Computed values

Compound	Symmetry	Case	Theory	Remark	Result	measured
CaReF6	#148	+1% (11-20) biaxial strain	hybrid DFT (HSE06)	-	magnetic moment 0.38 μB per atom	-
MgZnO2	#160	-1% (0001) biaxial strain	WC	-	average electron effective mass 0.24 m_e	-
Zn4HgO5	#87	-	hybrid DFT (HSE06)	doubtful	calculated E_gap 0.85 eV	-
InGa2AlSb2As2	#8	-	SevenNet-0 (machine-learned potential)	-	lowest q = 0 optical phonon frequency ν_opt (minus sign if imaginary) 53.39 cm⁻¹	-
NaLa2TaS4O2	#1	-	r2SCAN+D3(BJ)-ATM	-	calculated E_gap 1.89 eV	-
HfSSe	#156	at 8 GPa	PET-OMat-S+D3(BJ) (machine-learned potential)	-	lowest q = 0 optical phonon frequency ν_opt (minus sign if imaginary) 29.88 cm⁻¹	-
Sr2AuZn	R3m	-	hybrid DFT (HSE06)	-	volume 35.6 Å³/atom	-
vanadium diantimonide	#140	in the unit cell of FeSb2	hybrid DFT (HSE06)	-	average DOS within approximately ±0.2 eV of the Fermi level 0.477 states/eV per atom	-
barium fluorotitanate	#67	in the unit cell of BaZrF6	DFT (PBEsol)	without LO-TO splitting	highest phonon wavenumber at q = 0 (without LO–TO splitting) 531 cm⁻¹	-
Ti2Al5Ag	Amm2	-	hybrid DFT (HSE06)	-	magnetic moment 0.16 μB per atom	-
CaSiTeO6	#149	-	DFT (r2SCAN)	-	lowest q = 0 optical phonon frequency ν_opt (minus sign if imaginary) 194.1 cm⁻¹; directionally averaged lattice thermal conductivity κL at room temperature 13.31 W m-1 K-1; phonon thermal conductivity perpendicular to the c-axis at room temperature 17.02 W m-1 K-1; average lattice thermal conductivity of the isotopically pure crystal at room temperature 13.61 W m-1 K-1	-
AgAlGeSe3S	#1	-	hybrid DFT (HSE06)	-	volume 24.8 Å³/atom	-
strontium hexafluorogermanate	#225	(111)-plane biaxial strain: +2.4%, cell clamped out of plane	DFT (PBEsol)	-	lowest q = 0 optical phonon frequency ν_opt (minus sign if imaginary) 49.49 cm⁻¹; mean electronic dielectric constant ε∞ 1.851; zero-frequency electronic refractive index (directional average) 1.361; birefringence n∥ − n⊥ relative to the optic axis -0.004	-
Sr2MnTeO6	#87	-	PET-OMat-S (machine-learned potential)	not the ground state	volume 13.5 Å³/atom	-
Cs2TeBr3Cl3	#8	-	MACE-MPA-0 (machine-learned potential)	-	volume 38.2 Å³/atom	-
ZnPb3Te4	#160	-	SevenNet-0 (machine-learned potential)	doubtful: it relaxed to a cell whose proportions differ from the given one's by over 8%; without LO-TO splitting	highest phonon wavenumber at q = 0 (without LO–TO splitting) 146 cm⁻¹	-
NiAg3	#12	-	DFT (PBEsol)	-	average DOS within approximately ±0.4 eV of the Fermi level 0.696 states/eV per atom; highest zone-center phonon frequency of the computed cell 237.6 cm⁻¹; maximum spin magnetic moment on a single atom 0.227 Bohr magnetons	-
Ag3Sc2InSe6	#12	-	hybrid DFT (HSE06)	doubtful	average electron effective mass 0.68 m_e	-
Ta2CrIr	#123	-	DFT (PBEsol)	-	incompressibility 264 GPa	-
MgCd2ZnSO3	#6	+1.6% uniaxial deformation along [010], cell otherwise fixed	hybrid DFT (HSE06)	-	calculated minimum vertical band gap 1.772 eV; energy relative to the unstrained structure 1.746 meV atom⁻¹; σ_uniaxial (tensile > 0) 2.188 GPa	-
NiFe3	#47	-	DFT (r2SCAN)	-	volume 11.7 Å³/atom	-
SnSi4C5	P3m1	-	LAK	doubtful: it includes the strain energy of another functional's geometry	formation energy 0.05 eV/atom	-
YPd	Cmcm	-	HSE03	without LO-TO splitting	highest phonon wavenumber at q = 0 (without LO–TO splitting) 167 cm⁻¹	-
gamma-Ge3N4	Fd-3m	-	r2SCAN+D3(BJ)	-	static εr 14.5	Ge3N4 (phase not stated): static permittivity = 6.5 (film)
Ti3Sn	Pm-3n	-	OFR2	-	average DOS within approximately ±0.2 eV of the Fermi level 1.635 states/eV per atom	-
In3GaSe2S2	#160	at 1.5 GPa	HSE06+D3(BJ)	without LO-TO splitting	highest phonon wavenumber at q = 0 (without LO–TO splitting) 310 cm⁻¹	-
MgCdAs4	#22	1:1 superlattice	DFT (PBEsol)	-	formation energy -0.17 eV/atom	-
L12 Mn3Ge	-	+2% (001) biaxial strain	mBEEF	doubtful: the cell isn't fully relaxed	calculated E_gap 0.00 eV	unstrained Mn3Ge (phase not stated): band gap = 0 eV (a metal, no gap)
BaSrZnAg	#216	-	hybrid DFT (HSE06)	-	average DOS within approximately ±0.2 eV of the Fermi level 0.802 states/eV per atom; average electron speed at the Fermi level 5.043 10⁵ m/s; Hill-averaged shear modulus GH 13.32 GPa; polycrystalline Young's modulus (Hill) 33.36 GPa; elastic modulus C11 38.40 GPa; elastic modulus C12 14.45 GPa	-
distrontium silicate	#139	-	DFT (r2SCAN)	-	mh* (harmonic average over directions) 1.201 m_e	-
PbZrP2O8	#164	in the unit cell of BaZrP2O8	DFT (r2SCAN)	without LO-TO splitting	highest phonon wavenumber at q = 0 (without LO–TO splitting) 1177 cm⁻¹	-
Ga5AlP6	Pmm2	-	hybrid DFT (HSE06)	-	calculated E_gap 2.26 eV	-